Simulation summary

At the PET-OMat-S (machine-learned potential) level, VHfTi<sub>8</sub>Ge<sub>6</sub> [I-42m] shows an average volume per atom of 16.2 Å³ per atom.

According to DFT-r2SCAN, InAlSc<sub>2</sub>YN<sub>5</sub> [C2/m] has an average volume per atom of 11.7 Å³ per atom.

According to SevenNet-l3i5 (machine-learned potential), Al<sub>4</sub>N<sub>3</sub>P [Pm] has an average volume per atom of 12.5 Å³ per atom.

At the DFT-r2SCAN level, AlInSeS [Cm] shows an average volume per atom of 27.5 Å³ per atom.